Task: estimate the DFT-r2SCAN result for MgPbHg2Te4 (I-42m).
Answer: mean electron effective mass 0.24 m_e

Q: What does r²SCAN+D3(BJ) give for C7H7NO2S4 (P2_1/c) (pressure: 3 GPa)?
A: The mean electron effective mass is 3.33 m_e.

Q: What does DFT-PBEsol give for Ca4Hf3O10 (I4/mmm)?
A: The mean electron effective mass is 0.51 m_e.

Q: What does rVV10 give for CH7P7O4 (Pc) ((100) in-plane biaxial strain of +2%, no out-of-plane cell relaxation)?
A: The mean electron effective mass is 2.59 m_e.